Computed values

AlInGa4P4Sb2 (P1) was studied in r²SCAN, where its CBM effective mass equals 0.23 m_0. Y2ZnIn (Fm-3m) (+1.5% biaxial strain in the (110) plane, other dimensions held) was studied in r²SCAN, where its electronic DOS in a window of about ±0.2 eV centered on the Fermi energy equals 0.649 states/eV per atom, its mean Fermi speed equals 3.819 10⁵ m/s, its E(ε) − E(0) equals 5.308 meV/atom and its average in-plane normal stress (+ tensile, − compressive) equals 2.214 GPa. Co2GaGe (Fm-3m) (+4.5% biaxial strain parallel to (001), zero out-of-plane strain) was studied in PBEsol (remark: without LO-TO splitting), where its highest phonon wavenumber at q = 0 (without LO–TO splitting) equals 192 cm-1. Within HSE06, AlTaTiW (P4mm) is found to have a calculated bandgap of 0.0 eV.